First-principles data

Formula	Symmetry	System	Functional	Remark	Result
wurtzite GaN	P63mc	B on Ga's site next to a vacancy of Ga, charge -2, spin 1/2, about C1 symmetry	r2SCAN on HSE06 geometries	-	net spin on all the B atoms -0.01 electrons; net spin on all the Ga atoms -0.01 electrons; net spin on all the N atoms 1.02 electrons
zinc blende BN	-	interstitial hydrogen atom, 0 charge state, S = 1/2, near-C3v symmetry	r2SCAN on HSE06 geometries	-	net spin on all the B atoms 0.58 electrons; net spin on all the H atoms 0.15 electrons; net spin on all the N atoms 0.28 electrons
β-Si3N4	-	defect pair of a boron-on-silicon substitution and an interstitial hydrogen atom, q = -1, S = 1/2, approximately C1 symmetry	HSE06 hybrid DFT	this charge is never the stable one	net spin on all the B atoms 0.00 electrons; net spin on all the H atoms 0.80 electrons; net spin on all the N atoms 0.20 electrons; net spin on all the Si atoms 0.00 electrons
monoclinic HfO2	-	interstitial boron atom, q = +2, S = 1/2, approximately C1 symmetry	r2SCAN on HSE06 geometries	this charge is never the stable one	net spin on all the B atoms 0.50 electrons; net spin on all the Hf atoms 0.16 electrons; net spin on all the O atoms 0.34 electrons